DFT-r2SCAN predicts that Y3ScZn [Cmcm] has a volume of 27.2 Å³ per atom.

DFT-r2SCAN gives monoclinic Cu3Pt4 [C2/m] a volume of 13.8 Å³ per atom.

DFT-r2SCAN predicts that MnCuSb [F-43m] has a volume of 18.8 Å³ per atom.

r²SCAN+rVV10 predicts that Pu2Br4F [R-3m] has a volume of 28.1 Å³ per atom.

DFT-r2SCAN predicts that cubic Al2Ta3N [P4132] has a volume of 14.3 Å³ per atom.

DFT-r2SCAN gives hexagonal Ni6NbGe [P-6m2] a volume of 11.5 Å³ per atom.

DFT-r2SCAN predicts that Nb2MnSi2 [P4/mbm] has a volume of 15.0 Å³ per atom.

DFT-r2SCAN gives monoclinic Sn4PdIr3 [P2/m] a volume of 19.6 Å³ per atom.

DFT-r2SCAN gives monoclinic VCo2Se4 [Cm] a volume of 17.2 Å³ per atom.

DFT-r2SCAN gives orthorhombic Sn2PtCa [Cmcm] a volume of 23.1 Å³ per atom.

DFT-r2SCAN predicts that orthorhombic La5Ca2Si2 [Cmce] has a volume of 35.6 Å³ per atom.

DFT-r2SCAN predicts that monoclinic CuCa4 [C2/m] has a volume of 35.0 Å³ per atom.

r²SCAN+U predicts that Cs2FeO4 [Pnma] has a volume of 21.0 Å³ per atom.

DFT-r2SCAN gives orthorhombic InTi2B2 [Cmmm] a volume of 12.6 Å³ per atom.

DFT-r2SCAN predicts that hexagonal Sn3Pt2RhLa3 [P-62m] has a volume of 23.6 Å³ per atom.

r²SCAN+rVV10 predicts that tetragonal Bi5GaBa2 [I4mm] has a volume of 35.1 Å³ per atom.